AgNi3Hf2 (P4mm, tetragonal) was studied in r2SCAN meta-GGA, where its shortest Hf–Ni bond length equals 2.57 Å, its closest Ni–Ni contact distance equals 2.66 Å and its shortest Ni–Ag bond length equals 2.75 Å.
Within r2SCAN+rVV10, YVSe2S2 (P-1) is found to have a shortest V–S bond length of 2.15 Å, a shortest V–Se bond length of 2.23 Å and a shortest Y–S bond length of 2.76 Å.
Within r2SCAN+U, Ga2CoTeO6 (C2/c, monoclinic) is found to have a shortest Ga–O bond length of 1.82 Å, a shortest Te–O bond length of 1.99 Å and a shortest Co–O bond length of 2.03 Å.
GaTi2Si (P2_1/m, monoclinic) was studied in r2SCAN meta-GGA, where its shortest Ga–Si bond length equals 2.45 Å and its shortest Ti–Si bond length equals 2.58 Å.
GaZn6Ir2 (C2/m, monoclinic) was studied in r2SCAN meta-GGA, where its closest Zn–Zn contact distance equals 2.52 Å and its shortest Ir–Ga bond length equals 2.53 Å.
Y3Rh2Si3 (Cmcm) was studied in r2SCAN meta-GGA, where its shortest Rh–Si bond length equals 2.42 Å and its shortest Y–Si bond length equals 2.91 Å.
Within r2SCAN meta-GGA, Ti2CSe (R3m, rhombohedral) is found to have a shortest Ti–C bond length of 2.14 Å and a shortest Ti–Se bond length of 2.62 Å.
Rb2Se5 (P212121) was studied in r2SCAN+rVV10, where its closest Se–Se contact distance equals 2.34 Å and its shortest Rb–Se bond length equals 3.39 Å.